DFT results

| Formula | Space group | Functional | Result |
|---|---|---|---|
| Fe3Co3Ge2 | Pmmm | r2SCAN meta-GGA | saturation magnetisation μ_0M_s 1.44 T; P(EF) 19 % |
| ScPd2Ga2Sn | P-3m1 | r2SCAN meta-GGA | mean net atomic charge of Sc from Bader analysis 1.51 e; mean net atomic charge of Pd from Bader analysis -0.92 e; mean net atomic charge of Ga from Bader analysis 0.07 e; mean net atomic charge of Sn from Bader analysis 0.18 e |
| NbCrSi4 | C2/m | r2SCAN meta-GGA | interband contribution to ε2 at 3 eV 18; interband contribution to ε2 at 5 eV 27 |
| Sc4NiRh2Ag | R-3m | r2SCAN meta-GGA | elastic constant C11 179 GPa; elastic constant C12 100 GPa; elastic constant C13 92.2 GPa; elastic constant C33 179 GPa; elastic constant C44 39.8 GPa; elastic constant C14 -6.5 GPa |
| Mg2ZnIn | P4/mmm | r2SCAN meta-GGA | absorption cross section per particle volume (C_abs/V) for a small sphere immersed in water, 400 to 700 nm 6.0 μm²/μm³; absorption cross section per particle volume (C_abs/V) for a small sphere immersed in water, 700 to 1350 nm 2.8 μm²/μm³ |
| LiBa3RhO6 | C2/c | r2SCAN meta-GGA | ΔEf -2.2 eV per atom |
| HfZrNiAs | P21/m | r2SCAN meta-GGA | Fermi-level DOS projected onto Hf 5d orbitals (per eV per Hf atom) 0.56; Fermi-level DOS projected onto Zr 4d orbitals (per eV per Zr atom) 0.72; Fermi-level DOS projected onto Ni 3d orbitals (per eV per Ni atom) 0.36; Fermi-level DOS projected onto As 4s orbitals (per eV per As atom) 0.007; Fermi-level DOS projected onto As 4p orbitals (per eV per As atom) 0.063 |
| Zr3InN | R-3c | r2SCAN meta-GGA | Fermi-level DOS projected onto Zr 4d orbitals (per eV per Zr atom) 0.82; Fermi-level DOS projected onto In 5s orbitals (per eV per In atom) 0.016; Fermi-level DOS projected onto In 5p orbitals (per eV per In atom) 0.20; Fermi-level DOS projected onto N 2p orbitals (per eV per N atom) 0.11 |
| Sr2TiMoO6 | P21/c | r2SCAN+U | D_calc 5.56 g/cm^3 |
| Na2TlSbBr6 | R3 | r2SCAN+rVV10 | mean atomic volume 32 Å³ per atom |
| NiZnGa2 | Cmcm | r2SCAN meta-GGA | unscreened Drude plasma energy 5.67 eV; smallest principal Drude plasma energy ħω_p 5.33 eV; lowest plasmon excitation energy 15.25 eV; opaque-surface solar absorptance α_sol 38 %; luminous transmittance of a 10 nm thick film 13 %; hyperbolic window width 0.00 eV |
| Ba5Ga5Sb | P-6m2 | r2SCAN meta-GGA | bulk modulus 33 GPa |